crystal  symmetry  system  functional  remark  result
Br6 Cd1 Rb4  R$\bar{3}$c  Ba$_\text{Rb}$ center (6-fold site), 1-in-16 replacement  rev-vdW-DF2  -  computed largest energy gap near the Fermi level 2.933 eV; computed occupied-unoccupied gap 0.000 eV
Sc2InF7  Cmmm  -  hybrid DFT (HSE06)  -  computed largest energy gap near the Fermi level 4.947 eV; computed occupied-unoccupied gap 4.947 eV
F6 K1 Mn2 Rb1  I$\bar{4}$2m  -  DFT (r2SCAN)  not the ground state; doubtful: it includes the strain energy of another functional's geometry  ΔE$_{mix}$ vs. I4/mcm KMnF$_{3}$ and I4/mcm RbMnF$_{3}$ 1.896 meV atom⁻¹
Mo2 Ta3 W2  P$\bar{1}$  -  r²SCAN+rVV10  -  ΔE$_{f}$ -0.09 eV atom⁻¹
orthorhombic calcium titanate  -  Cu$_\text{Ca}$ center, 1-in-8 replacement  GW (G₀W₀@r²SCAN)  -  computed occupied-unoccupied gap 2.981 eV
Ba4 I5 Sb1  C2/m  (100)-oriented surface, 10.1 Å thin film  HSE12  -  computed minimum direct band gap 2.343 eV
Al3 Au2 Hf2 Ir1 Zr1  Amm2  (010)-oriented surface, 17.5 Å thin film  hybrid DFT (HSE06)  -  computed bandgap energy 0.00 eV
Cr1 Cu2 S4  P$\bar{4}$2m  -  r²SCAN+rVV10  -  volume 19.8 Å³/atom
Ca1 Pt2 Y1  Amm2  (110)-oriented surface, 10.0 Å thin film  r²SCAN+SOC  -  near-Fermi-level density of states (DOS, window half-width ≈ 0.2 eV) 0.476 states/eV per atom
As2 La1 Li3  -  (10$\bar{1}$0)-cut slab, approximately 11 Å thick, with Ag on the outermost Li sites  DFT-PBEsol  -  average nearest-neighbor distance 2.611 Å; out-of-plane distance between the outermost atoms 9.784 Å; substituent–host nearest-neighbor distance in the film 2.480 Å
SrCuAs  I41md  La substituting for Sr, 1 in 10  DFT (r2SCAN)  -  cell parameter a 4.270 Å; cell length c 14.62 Å; doped-site bond distance d$_{avg}$, averaged over the 12 nearest neighbours 3.222 Å; ΔV$_{atom}$/V$_{atom}$ -0.482 %
Ge1 Pt10 Si4  C2/m  (110)-oriented surface, 10.7 Å thin film  hybrid DFT (HSE06)  -  near-Fermi-level density of states (DOS, window half-width ≈ 0.2 eV) 0.324 states/eV per atom
F2 Ru1 Y2  I4/mmm  (100)-oriented surface, 5.2 Å thin film  DFT (r2SCAN)  doubtful: it includes the strain energy of another functional's geometry  E$_{surf}$ 1.44 J/m2
Cu1 Ga1 O4 Sn2  C2/m  (100)-oriented surface, 16.9 Å thin film  mBEEF  -  IP 4.78 eV
Ca1 In2 Pd1  -  (001)-cut slab, thickness: approx. 8 Å  r²SCAN-L  -  work function Φ 3.83 eV
Ni3 Pd1 Sn4 Sr2  P$\bar{4}$m2  V$_\text{Sr}$ (q = 0) center, 30-atom supercell  r²SCAN+rVV10  -  near-Fermi-level density of states (DOS, window half-width ≈ 0.4 eV) 0.597 states/eV per atom